Calculated properties

monoclinic ZrO$_2$, defect pair of Sc on the Zr site and Cl on the O site, charge -1, spin 1/2, on the O site with 3 Zr at a mean 2.09 Å, about C1 symmetry, nucleus: Zr with 6 O at 2.11 to 2.28 Å and 1 Cl at 2.44 Å, with the most spin | DD-PBE0 on HSE06 geometries (remark: not checked against measurements) | quadrupole coupling eQVzz/h of ⁹¹Zr: -20.9 MHz
ordered Hf$_{0.5}$Zr$_{0.5}$O$_2$ in Pc, defect pair of the Hf vacancy and W on the Hf site, polar orthorhombic phase, Hf and Zr in alternate (001) planes, charge -1, spin 1/2, about C1 symmetry, nucleus: Zr with 7 O at 2.01 to 2.28 Å, 2.15 Å from the atom with the most spin | PBEsol on HSE06 geometries (remark: this charge is never the stable one) | quadrupole coupling eQVzz/h of ⁹¹Zr: -14.7 MHz | net spin on the atom (in its Voronoi cell): -0.009 electrons